Simulation summary

With SevenNet-0 (machine-learned potential), we obtain for the ordered Hg<sub>0.75</sub>Zn<sub>0.25</sub>Te (1 0 0) surface (I-42m) (16.0 Å thin film) a surface formation energy of 0.24 J/m^2.
Calculations on Hf substituting for Bi in a sheet of NiBi2F8 (1 in 6) with HSE06 (remark: not the ground state) yield a calculated gap between the highest occupied and lowest unoccupied levels of 1.395 eV, a net spin magnetic moment per cell of 5 Bohr magnetons and a largest atomic spin magnetic moment of 1.800 Bohr magnetons.
Calculations on Ni<sub>6</sub>Co<sub>8</sub>AlRu (I4/mmm) with LDA yield an average DOS within approximately ±0.4 eV of the Fermi level of 1.340 states/eV per atom, a spin polarization around the Fermi energy of -42.86 % and a largest atomic spin magnetic moment of 1.341 Bohr magnetons.
Calculations on the N<sub>S</sub> defect in TiS (titanium monosulfide) (P-6m2) (1 out of 18) with PBEsol+DMFT yield a maximum dynamically screened moment of a d shell in the paramagnetic state of 0.100 Bohr magnetons and a largest unscreened (instantaneous) d-shell local moment of 1.590 Bohr magnetons.
With PBEsol, we obtain for the neutral V<sub>N</sub> defect (next to 3 Al and 1 In) in In<sub>3</sub>Al<sub>4</sub>N<sub>7</sub> (Imm2) (calculated in a cell of 28 atoms) (remark: doubtful) a net spin magnetic moment per cell of 0.310 Bohr magnetons and a largest atomic spin magnetic moment of 0.011 Bohr magnetons.
With TM, we obtain for Hg<sub>2</sub>SiTe<sub>4</sub> (I-42m) (remark: doubtful) a m<sub>h</sub>* (harmonic average over directions) of 0.207 m_0.
With BEEF-vdW, we obtain for SrZn2F6 (P-31m) (remark: doubtful: it includes the strain energy of another functional's geometry) an enthalpy of formation of -2.98 eV atom⁻¹.
Calculations on the Cd<sub>Mo</sub> defect in MoAl<sub>5</sub> (R-3c) (1 out of 8) with r2SCAN yield a ΔE<sub>sub</sub> of 3.60 eV.
With GFN1-xTB (tight binding), we obtain for 3R graphite (carbon) a calculated gap between the highest occupied and lowest unoccupied levels of 0.000 eV.
With MS-PBEl, we obtain for the Ti<sub>3</sub>Sb (1 0 1) surface (I4/mcm) (4.6 Å thin film) a WF of 3.62 eV.
Calculations on the MgPbSe<sub>2</sub> (1 0 0) surface (C2/m) (4.0 Å thin film) with r2SCAN yield an ionization energy of 5.02 eV.
With vdW-DF2, we obtain for a (001) film of Cr3Co (about 8 Å thick ({110} on the underlying cubic axes), with Cu for the outermost Co) (remark: doubtful) a net magnetic moment μ of 0.61 μ_B/atom.
Calculations on BaCaZnSb<sub>2</sub> (Cmc2<sub>1</sub>) with HSE06 yield a calculated largest energy gap near the Fermi level of 0.560 eV and a calculated gap between the highest occupied and lowest unoccupied levels of 0.560 eV.
With r2SCAN, we obtain for the Mo<sub>5</sub>Ir<sub>4</sub>Rh (1 1 0) surface (P4/mmm) (5.8 Å thin film) an average nearest-neighbor distance of 2.684 angstrom, a vertical distance between the film's topmost and bottommost nuclei of 3.843 angstrom and a separation of the closest pair of atoms of 2.668 angstrom.
With PBEsol, we obtain for In substituting for Mg in MgMoRh2 (P4/mmm) (1 in 8) an average DOS within approximately ±0.4 eV of the Fermi level of 0.636 states/eV per atom.
With HSE06+D3, we obtain for a two-dimensional structure of ScSeCl (Pmmn) (layer count 2) a conduction-band effective mass of 1.90 m_0.
With PET-OMat-S (machine-learned potential), we obtain for Hf<sub>3</sub>Ti<sub>2</sub>C<sub>2</sub>N<sub>3</sub> (Imm2) a min. optical phonon freq. at Γ (imag. as negative) of 95.69 cm-1.
Calculations on the Ti<sub>2</sub>Nb<sub>5</sub>Mo (1 0 0) surface (I4/mmm) (4.6 Å thin film) with PET-MAD-S 1.6 (machine-learned potential) yield a surface formation energy of 2.24 J/m^2.
Calculations on Nb<sub>2</sub>MoAl<sub>3</sub>N<sub>6</sub> (P3m1) with HSE06 yield an average DOS within approximately ±0.4 eV of the Fermi level of 0.346 states/eV per atom.
Calculations on Sn substituting for P in Be2PN3 (Cmc21) (1 in 6) with r2SCAN (remark: doubtful) yield a net spin magnetic moment per cell of 0.333 Bohr magnetons and a largest atomic spin magnetic moment of 0.045 Bohr magnetons.
Calculations on Ta5V5Si6 (Amm2) with PBEsol yield an average DOS within approximately ±0.4 eV of the Fermi level of 0.710 states/eV per atom.
Calculations on ScPd<sub>5</sub>In<sub>4</sub> (P4/mmm) with r2SCAN yield an average DOS within approximately ±0.4 eV of the Fermi level of 0.371 states/eV per atom.
Calculations on the ordered CdS<sub>0.4</sub>Se<sub>0.6</sub> (1 0 0) surface (C2) (18.9 Å thin film) with HSE06 yield a surface formation energy of 0.68 J/m^2.
With BEEF-vdW, we obtain for the In<sub>Sb</sub> defect in Yb<sub>4</sub>Rh<sub>7</sub>Sb<sub>6</sub> (Im-3m) (1 out of 24) a ΔE<sub>sub</sub> of 0.69 eV.